Calculations on a full inhibitor layer of FC6H4NH2 (bound by FC6H4NH2 + OH* → C6H5NF* + H2O) on amorphous HfO2 with 6.7 OH per nm² (1.19 nm² cell, 3.3 molecules per nm²) with HSE06-D3(BJ)//r2SCAN+rVV10 (remark: r2SCAN+rVV10 missed its lab check on layers' densities and losses; one patch of a glass that a learned potential made) yield a mean reaction energy per molecule of -0.01 eV.